crystal	system	method	nearest-neighbour distance d$_{NN}$ of Nb (neighbour: C), charge +3 [Å]	Nb off-site displacement, q = +3 [Å]	nearest-neighbour distance d$_{NN}$ of Nb (neighbour: C), charge +2 [Å]	Nb off-site displacement, q = +2 [Å]	nearest-neighbour distance d$_{NN}$ of Nb (neighbour: Si), charge +1 [Å]	Nb off-site displacement, q = +1 [Å]
3C-silicon carbide	Nb replacing C (Nb$_{\mathrm{C}}$)	DD-RSH-CAM	2.11	1.35	2.25	1.13	2.29	0.98